DFT results

r2SCAN run on Fe8Pd3Pt2Ni3 in Amm2, No. 38 finished: D(E) averaged from about 0.4 eV below to about 0.4 eV above E_F = 0.586 states/eV per atom, spin polarization P close to the Fermi level = -54.15 %, maximum atom-resolved spin moment = 3.069 Bohr magnetons
r2SCAN run on TiFe2In in P4/mmm, No. 123, AFM ↑↓↑↓ (remark: doubtful) finished: mean atomic volume = 15.2 Å³/atom
r2SCAN run on Nb5Ir7 in Pmm2, No. 25, under an applied pressure of 12 GPa finished: mean atomic volume = 15.0 Å³/atom
SCAN run on Pt5Cu in P4/mmm, No. 123 (remark: doubtful: it includes the strain energy of another functional's geometry) finished: heat of formation = -0.05 eV/atom
PBEsol run on Pb2RuTaO6 in P4/mmm finished: magnetic moment per atom = 0.10 μB/atom
PBEsol+DMFT run on NbSnS3Se in P3m1, No. 156, at the lattice parameters of NbPtS3Se finished: largest persistent d-electron local moment in the paramagnet = 0.205 Bohr magnetons, maximum short-time (τ = 0) d-shell moment = 1.696 Bohr magnetons, quasiparticle mass renormalisation = 1.141
PET-MAD-S 1.6 (machine-learned potential) run on NbSi6C3Ge4 in R3m, No. 160 finished: bulk modulus B = 113 GPa
PBEsol run on SmScSi in I4/mmm, No. 139 finished: D(E) averaged from about 0.2 eV below to about 0.2 eV above E_F = 4.100 states/eV per atom, spin polarization P close to the Fermi level = 91.17 %, maximum atom-resolved spin moment = 5.472 Bohr magnetons
HSE06 run on NbCo3NiAg in R3m finished: magnetic moment per atom = 0.88 μB/atom
LDA run on C14H10Al2Cl4O4 in P-1, No. 2 finished: theoretical minimum direct band gap = 3.051 eV
r2SCAN run on Ni2Nb2Si3Ge in P4mm finished: mean atomic volume = 13.6 Å³/atom
r2SCAN run on GaBAs2 in R3m finished: bulk modulus B = 94 GPa
r2SCAN run on Ir7Hg in Fm-3m, No. 225 finished: length of lattice vector a = 7.820 Å, mass per unit volume = 21.48 g/cm³, average nearest-neighbor distance = 2.765 Å, shortest Hg nearest-neighbour distance = 2.765 Å, longest Hg–X distance (X = first-shell neighbor) = 2.765 Å
SOGGA11 run on CoCrF6 in R-3 finished: theoretical band-gap energy = 0.00 eV
r2SCAN run on SiGe5 in P21/m finished: mass per unit volume = 4.864 g/cm³, average nearest-neighbor distance = 2.419 Å, length of lattice vector a = 6.889 Å, unit cell dimension b = 3.981 Å, unit-cell edge length c = 9.742 Å, β (conventional cell) = 90.03 degrees
TM run on Sc4C in Cmce finished: mean atomic volume = 20.2 Å³/atom
PBEsol run on GaAl5P5N in P3m1, No. 156 finished: hole eff. mass (directional harmonic avg.) = 0.335 m0
MACE-MPA-0 (machine-learned potential) run on AlPb2NbO6 in Amm2, No. 38 (remark: doubtful: the cell is unstable against strain in DFT) finished: VRH shear modulus G = 44.47 GPa, modulus of elasticity (Hill average) = 117.6 GPa, Hill-averaged Poisson ratio = 0.322, v_L (polycrystal) = 4.590 km/s, speed of sound (shear waves, polycrystal) = 2.350 km/s, elastic Debye temperature θ_D = 333.4 K
PBEsol run on Ru2Mn in P-3m1, No. 164 (remark: not the ground state; doubtful) finished: D(E) averaged from about 0.2 eV below to about 0.2 eV above E_F = 1.381 states/eV per atom, E_MCA (positive: easy axis, negative: easy plane) = 0.061 meV/atom
r2SCAN run on CsCl-type TiNi finished: mass per unit volume = 6.633 g/cm³, average nearest-neighbor distance = 2.588 Å, length of lattice vector a = 2.988 Å, closest interatomic contact involving nickel = 2.588 Å [experiment: density 6.45 g/cm³ (austenite), a = 3.015 Å (B2, 298 K)]
r2SCAN run on SiO2 in P6_322, No. 182, -3% [1-100] uniaxial strain (remark: doubtful: the cell's symmetry or starting geometry may have kept it from a lower structure) finished: hole eff. mass (directional harmonic avg.) = 1.701 m0, ΔE vs. the undeformed cell = 3.693 meV/atom
PBEsol run on LaPd4Al in Cmmm finished: mean atomic volume = 17.7 Å³/atom
PBEsol run on double perovskite Sr2AlNbO6, (111)-plane biaxial strain: +2.25% finished: mean atomic volume = 12.1 Å³/atom
HSE06 run on InB3NP3 in Pm finished: D(E) averaged from about 0.2 eV below to about 0.2 eV above E_F = 0.128 states/eV per atom